crystal  symmetry  theory  remark  result
ordered K0.6Na0.4I  Immm, orthorhombic  HSE12s  -  CBM effective mass 0.32 mₑ
HgSb2Se2Cl2  C2/m  r2SCAN meta-GGA  -  bulk modulus B 15 GPa
VCrFeSi  F-43m, cubic  r2SCAN meta-GGA  doubtful  density of states N(E) averaged over approximately EF ± 0.2 eV 0.506 states/eV per atom; average Fermi velocity 2.412 10⁵ m/s; spin polarization ratio near the Fermi energy -99.78 %; Hill shear modulus 129.8 GPa; Young's modulus (Voigt–Reuss–Hill average) 329.8 GPa; c11 376.5 GPa
Ru2FeAl  P4/mmm, tetragonal  PBEsol+DMFT  -  maximum dynamically screened moment of a d shell in the paramagnetic state 2.419 μB; largest instantaneous d-electron local moment 2.697 μB